HSE06 ΔSCF on r2SCAN+rVV10 geometries gives a Sb atom (in C2H7NOSb; bonded to O and N, and to O of the surface) of the adsorbed product of the step O-Sb(NMe2)2* + H2O → O-Sb(NMe2)(OH)* + HNMe2 (earlier: Sb(NMe2)3 binds at O-H and loses NMe2 as HNMe2) on (101) surface of α-cristobalite SiO₂ with a single-silanol density of 4.9 nm⁻² (0.61 nm⁻² coverage) (remark: its lab check passed, but had no case like this; its calibration, in a metal, may not carry over; the product may have lower forms; less sure, as electrons probably drifted into a level that the hole pulls down) a binding energy E_b of the antimony 3d5/2 level with respect to the vacuum level of the surface without adsorbates (calibrated to one measured line) of 536.69 eV.